{"compound": "tetragonal TiPbO3", "space_group": "P4mm", "experiment": "static permittivity = 200 (perovskite, approximate value)", "method": "r2SCAN", "static relative permittivity": 40.1}
{"compound": "Cs4Cu3Cd5Sb15", "space_group": "R3", "method": "r2SCAN+rVV10", "static relative permittivity": 17.8}
{"compound": "Sr2OCN2", "space_group": "R-3m", "method": "r2SCAN", "static relative permittivity": 11.0}
{"compound": "ScOBr", "space_group": "Pmmn", "method": "r2SCAN+D4", "static relative permittivity": 8.8}
{"compound": "SnCsCl3", "space_group": "R3m", "method": "r2SCAN+rVV10", "static relative permittivity": 30.7}
{"compound": "CsSbB2O6", "space_group": "R-3c", "method": "r2SCAN", "static relative permittivity": 6.5}
{"compound": "SnCa2GeTe4", "space_group": "Cm", "method": "r2SCAN", "static relative permittivity": 59.4}
{"compound": "hexagonal ZnTe", "space_group": "P63mc", "experiment": "ZnTe (cubic, F-43m): static permittivity = 10.4 (300 K)", "method": "r2SCAN", "static relative permittivity": 10.2}
{"compound": "Rb2B2Se7", "space_group": "C2/c", "method": "r2SCAN+rVV10", "static relative permittivity": 6.4}
{"compound": "CrVO4-type GaPO4", "experiment": "GaPO4 (α, P3121): static permittivity = 6.1 (single crystal, along a, 298 K)", "method": "r2SCAN", "static relative permittivity": 9.9}
{"compound": "Pb2(BO3)F", "space_group": "P63/m", "method": "r2SCAN", "static relative permittivity": 18.6}
{"compound": "UNa2O4", "space_group": "Pbam", "method": "r2SCAN", "static relative permittivity": 10.3}